formula & system & method & formation energy [eV] \\
\hline
w-boron nitride & V_B^{0} defect, nitrogen-rich, 36 atoms/cell & DFT-PBEsol & 5.45 \\